Calculated properties

r²SCAN predicts that the barium nickel ruthenium oxide Ba2NiRuO6 in P-3m1 has a maximum on-site magnetic moment of 1.71 μB, a magnetization of 0.36 T, an absolute value of the spin polarization at EF of 100 % and an energetic preference for ferromagnetism over the lowest-lying alternative ordering of 15 meV per magnetic atom.
r2SCAN, for the best-conducting or the mean polarisation gives the hafnium cobalt silicide Hf3Co2Si3 in Cmcm (remark: above a zero of ε1 at 0.68 eV that is too damped to count) a lowest plasmon energy for the most conductive or the average polarisation of 19.62 eV.
r²SCAN predicts that the B31 NiSi(1 1 1) surface (spin-unpolarized) has a work function φ of 4.73 eV. As measured, NiSi (Pnma) has a work function of 4.84 eV.
HSE predicts that RbLaTa2O7 in P4/mmm has a computed Eg (direct) of 4.06 eV.
r2SCAN's bands fitted to HSE06's (with spin-orbit coupling) gives the silver magnesium gallium selenide AgMg2GaSe4 in Pmn21 (temperature: 900, bands: hse06, carriers: holes, doping: 19) an E_CBM − E_VBM of the bands used (HSE06+SOC) of 2.52 eV.
r2SCAN+U, from the elastic constants gives the manganese gallium oxide MnGa2O4 in Fd-3m a vL (polycrystal) of 7.00 km/s, a polycrystalline transverse sound velocity of 3.50 km/s and an elastic Debye temperature of 524 K.
r²SCAN gives the paraelectric PbBi2Nb2O9(1 0 3) surface (remark: perhaps lowered by a distortion) a γ_surf of 0.76 J m-2.
r2SCANh predicts that the bismuth tantalum oxide BiTaO4 in Pnna has a clamped-ion dielectric permittivity ε(∞) of 5.05, a minimum optical phonon frequency at q = 0 of 30 cm^-1 and an ω_max(Γ) with LO–TO splitting of 918 cm^-1.
r²SCAN predicts that D022 TaNi3 in I4/mmm has a formation energy per atom of -0.34 eV/atom.
r²SCAN predicts that orthorhombic YMnO3 has a MFP below which phonons contribute 50% of κ_lat at 300 K (r²SCAN, BTE) of 27.2 nm and a four-phonon scattering fraction for heat-carrying modes at 300 K from the Boltzmann transport equation with r2SCAN of 5.0 %.
r²SCAN predicts that the yttrium germanide Y5Ge3 in P63/mcm has a computed electronic band gap of 0.00 eV. Experiment gives it a band gap of 0 eV (metallic, no gap).
r2SCAN+rVV10 gives PN2H in P212121 a formation energy per atom of -0.52 eV/atom.
strained cells' stresses (r2SCAN+rVV10) gives ordered CdTe0.25Se0.25S0.5 in I-42m a longitudinal modulus M passed to AMSET of 74 GPa.
r²SCAN predicts that Cu2CdGeSe3S in Cm has a ρ of 5.43 g/cm³, an energy relative to competing phases of 9 meV atom⁻¹ and an E_coh per atom of 3.35 eV/atom.
r2SCAN+rVV10 gives the magnesium cadmium selenide Mg2CdSe3 in Cmc21 a cell volume per atom of 26.8 Å³/atom.
Boltzmann equation in r2SCAN gives ZnBeSi2N4 in I-4 a wave-like tunneling fraction of the lattice thermal conductivity at 300 K from the Boltzmann transport equation with r2SCAN of 0.23 %, a ratio of maximum to minimum directional lattice thermal conductivity at 300 K from the Boltzmann transport equation with the r2SCAN functional of 1.25, a lattice thermal conductivity along the least conductive direction at 300 K (r2SCAN) of 48.9 W/m-K, a mean relative phonon linewidth at 300 K (BTE, r2SCAN) of 0.35 % and a direction-averaged lattice contribution to the thermal conductivity at 300 K from Boltzmann transport theory at the r2SCAN level of 53.00 W/m-K.